Calculations on the (11-20) face of rhombohedral NaNbO3 in #161 (film thickness 5.5 Å) with PBEsol yield an electron affinity (EA) of 2.5 eV.
Calculations on the (010) face of monoclinic ZrTiS4 in #11 (film thickness 7.3 Å) with HSE06 yield an electron affinity (EA) of 4.7 eV.
With LDA, we obtain for the (10-10) face of wurtzite GaSb in #186 (film thickness 14.9 Å) an electron affinity (EA) of 4.2 eV. In experiments on GaSb (cubic, F-43m), the electron affinity is 4.06 eV (300 K).
With LDA, we obtain for the (010) face of monoclinic BiSbSTe2 in #6 (film thickness 10.5 Å) an electron affinity (EA) of 4.6 eV.
With HSE06@PBE, we obtain for the (100) face of tetragonal GaAl4P5 in #82 (film thickness 8.7 Å) an electron affinity (EA) of 4.7 eV.
With PBE0@PBE, we obtain for a sheet of orthorhombic Sn2SSe in #26 (number of layers: 3) (remark: doubtful) an electron affinity (EA) of 3.2 eV.
With PBE+D3, we obtain for a sheet of rhombohedral Sb2Se3 (1-layer) an electron affinity (EA) of 4.8 eV. In experiments on Sb2Se3 (Pnma), the electron affinity is 4.15 eV.
Calculations on a sheet of monoclinic WMoS4 in #6 (1-layer) with PBE+D3(BJ) yield an electron affinity (EA) of 4.0 eV.
Calculations on the (11-20) face of rhombohedral LiScS2 in #166 (film thickness 7.4 Å) with PBEsol yield an electron affinity (EA) of 3.6 eV.
With PBE, we obtain for the (11-20) face of rhombohedral MgCd3S2Te2 in #160 (film thickness 4.3 Å) an electron affinity (EA) of 3.2 eV.
With PBE0@PBE, we obtain for the (100) surface of InAl2As3 in I-4m2 (4.1 Å film) an electron affinity (EA) of 3.1 eV.
With WC, we obtain for the (001) face of rock-salt PbTe (film thickness 6.4 Å) an electron affinity (EA) of 3.3 eV. Experimentally, PbTe (Fm-3m) has an electron affinity of 4.7 eV.
With HSE03, we obtain for a (100) film of Li2VAlO4 (about 10 Å thick (on the ordered crystal's own axes)) an electron affinity (EA) of 1.6 eV.
Calculations on a sheet of MgCdCl4 in C2/m (3 layers) with PBE+D3(BJ) yield an electron affinity (EA) of 3.9 eV.
With PBE+D3(BJ), we obtain for a sheet of monoclinic TiSn2S6 in #12 (1-layer) an electron affinity (EA) of 5.8 eV.
Calculations on a sheet of monoclinic Sn2Ge6S3Se5 in #6 (number of layers: 2) with HSE06@PBE (remark: doubtful: the reference from which the result counts may be unsound) yield an electron affinity (EA) of 3.5 eV.